HISS gives Zr on Si's site next to interstitial O in alpha-quartz SiO2 (P3221) (net spin 1 μB at charge +1 and 0 μB at charge 0) (remark: it has rearranged away from the named sites; such values missed their lab check) a relaxation energy (charge +1, from the geometry of charge 0) of 2.13 eV and a relaxation energy (charge 0, from the geometry of charge +1) of 3.04 eV.
r2SCAN molecular dynamics predicts that the recoil ejection of Hf from the surface of S-substituted reconstructed clean monoclinic HfO2(001), with 2.8 S per nm² on O sites (outward normal recoil of Hf (4 Hf-O, 2 Hf-S surface bonds, depth 1.16 Å below the top atom), cell area 1.06 nm², 0 K) (remark: not checked against measurements) has an outward kinetic energy left to the HfOS once it has escaped (estimated after a recoil of 16.98 eV) of 0.46 eV, an outward kinetic energy left to the HfOS once it has escaped (estimated after a recoil of 19.61 eV) of 2.62 eV and an outward kinetic energy left to the HfOS once it has escaped (estimated after a recoil of 30.97 eV) of 11.93 eV.
r2SCAN-D4/SMD//B3LYP-D4 predicts that the aqueous oxidation of the In-N bond of InCl2(H2O)-NH2 (a cluster model of InN) by Br2 (3 further explicit waters, etchant at 1 mol/L, multistep oxidation) (remark: this method missed its lab check; no saddle was found, so a constrained structure stands in for it; includes the metal's uptake of water; the metal may hold too few waters) has a Gibbs energy of the first transition state relative to the separated reactants (N-Br forms, 25 °C) of 68.0 kJ/mol and a Gibbs energy of the second transition state relative to the separated reactants (Br-Br breaks, 25 °C) of 12.5 kJ/mol.
r2SCAN meta-GGA gives Ag at the (11-21)[1-100] symmetric tilt grain boundary in hcp Ru (1.19 solute atoms per nm²) (remark: this method missed its lab check) a segregation energy from its most stable site in bulk Ru (negative if bound) (most stable site) of -0.49 eV.
ωB97M-V/C-PCM//B3LYP-D4 gives the hydrolysis of the Si–F bond in Si(SiH3)3–F (a cluster model of halogen-etched silicon) in aqueous solution (etchant at 1 mol/L, no additional explicit waters, direct adduct-free path) (remark: this method missed its lab check) a Gibbs energy of the reactant complex relative to the separated reactants (25 °C) of 10.7 kJ/mol, a Gibbs energy of the transition state relative to the separated reactants (Si-O forms, Si-F breaks and H transfer, 25 °C) of 130.6 kJ/mol and a Gibbs energy of the product complex relative to the separated reactants (25 °C) of 32.6 kJ/mol.
binary-encounter-Bethe (BEB) theory on G0W0 levels//ωB97X-D3(BJ) gives gaseous InHI (name: hydridoiodoindium) (remark: this method missed its lab check) a peak total electron-impact ionization cross section of 10.9 Å².
r2SCAN meta-GGA predicts that an O atom (bonded to 3 Ga and 1 Zn; to 2 Ga and 1 Zn without the defect; 3.43 Å from the defect) at interstitial H (charge -1; as a hydroxyl; nearest metals Ga at 2.4 Å, Ga at 2.5 Å, Ga at 2.6 Å, Ga at 3.0 Å and In at 3.1 Å) in amorphous In-Ga-Zn-O (In:Ga:Zn = 1:4:1) (remark: such values missed their lab check; a learned potential made the glass; metals trap two of the electrons, and in HSE06 such forms are almost never as stable as charge +1) has a quadrupole coupling C_Q of ¹⁷O of -2.32 MHz and a field-gradient asymmetry η of 0.28.
HSE06 ΔSCF on r2SCAN+rVV10 geometries predicts that a C atom (in a molecule with no bond to the surface; bonded to 3 H and C; one of 4 alike) of intact adsorbed SiH2(NEt2)2 on hydroxylated α-Al2O3(0001) slab carrying 15.3 bridging OH groups per square nanometer of surface (adsorbed at an areal density of 0.73/nm²) (remark: not checked against measurements) has a core-level C 1s binding-energy shift (relative to C bonded to 3 H and C in gaseous SiH2(NEt2)2) of -0.95 eV.